Simulation summary

bare rutile TiO2(110), ordered monolayer of the thiol C4H10S (R-SH → RS* + H*, R = butyl, H* on a surface anion), grafting density 2.61 molecules/nm², 1 per simulation cell by optB88-vdW on rev-vdW-DF2 geometries (remark: not checked against measurements; sensitive to the slab's thickness) => SAM formation energy per molecule vs the unfunctionalized surface and gas-phase precursor (negative if exothermic) -1.30 eV
ligand-exchange pathway from SiCl4 + Al(C2H5)3 to SiCl3CH2CH3 + Al(C2H5)2Cl in the gas phase by transition-state theory with Eckart tunneling on r²SCAN-D4//ωB97X-D3(BJ) (remark: not checked against measurements) => log₁₀ of the second-order rate constant (cm³ molecule⁻¹ s⁻¹) in the infinite-pressure limit at 100 °C -26.1, log₁₀ of the second-order rate constant (cm³ molecule⁻¹ s⁻¹) in the infinite-pressure limit at 200 °C -23.9, log₁₀ of the second-order rate constant (cm³ molecule⁻¹ s⁻¹) in the infinite-pressure limit at 300 °C -22.4, log₁₀ of the second-order rate constant (cm³ molecule⁻¹ s⁻¹) in the infinite-pressure limit at 400 °C -21.4